When NaICl2 (R-3m) is calculated with HSE03, the calculated VBM–CBM gap is 3.25 eV.